DFT results

When Ca₄Pd₄AlCd (Pmmm) is calculated with r²SCAN, the volume is 22.3 Å³ per atom.
We ran GGA-PBEsol on ordered Hf₁.₅Zr₃Ti₁.₅FeSe₂ (P31m) (external pressure of 6 GPa) and found that its density of states within about 0.4 eV of the Fermi level is 0.776 states/eV per atom.
When Ag₂Zn₂F₇ (C2/m) is calculated with HSE06 (remark: doubtful: it includes the strain energy of another functional's geometry), the formation energy is -1.76 eV per atom.
We ran r2SCAN+D3(BJ) on Rb₂TlCl₅ (I4mm) and found that its median energy of the optical transitions is 9.147 eV.
We ran GGA-PBEsol on ordered YSc₀.₅Al₀.₅N₂ (C2/m) ([010] axis strained uniaxially by +2%) and found that its lattice constant a is 10.66 Å, its lattice constant b is 3.301 Å, its lattice constant c is 5.617 Å, its density is 5.215 g/cm³, its mean distance to the nearest neighbour is 2.249 Å and its shortest distance from Y to its first shell of neighbours is 2.343 Å.
We ran r²SCAN on LaYTa₂O₈ (C2) and found that its volume is 13.1 Å³ per atom.
When NaAg3HfS4 (P-42m) is calculated with PET-MAD-S 1.6 (machine-learned potential), the energy relative to the P-43m order is 133.7 meV/atom.
We ran HSE06 on α-quartz silica (P3₂21) (under +4.5% shear between [0001] and [112̄0]) and found that its mean electron effective mass is 0.51 electron masses. When SiO2 (amorphous) is measured, the electron mass is 0.5 m_e (film, tunnelling effective mass, thermally grown thin oxide, Fowler-Nordheim tunnelling).